DFT results

Ta2VC2(11-20) surface in #166, 4.6-Å-thick slab
functional: HISS+SOC
work function: 3.60 eV